Computed values

## Ba2BiSb2 (C2/m, no. 12)
PBEsol results
lattice constant a: 8.893 Å
lattice constant b: 9.987 Å
lattice constant c: 4.778 Å

## zinc-blende AlP
PET-OMat-S (machine-learned potential) results
volume: 20.9 Å³ per atom

## Ti2PtNiSi2 (P21/m), (010) surface, 3.7 Å film
MACE-MPA-0 (machine-learned potential) results
surface energy: 2.13 J/m²

## Ga4AlP5 (I-4m2)
PBEsol results
volume: 20.2 Å³ per atom